First-principles data

r2SCAN+rVV10 predicts that the reaction CH3* + H* → CH4(g) (recombinative desorption) at two bonded surface atoms (Al-CH3 and Sb-H) on otherwise adsorbate-free AlSb(110) surface (periodic surface cell, 1.61 nm²) has a Bader charge of the reacting Sb atom at the transition state of -1.11 e, a Bader charge of the reacting Al atom at the transition state of 1.94 e, a Bader charge of the reacting H atom at the transition state of -0.26 e and a Bader charge of the reacting C atom at the transition state of -0.59 e.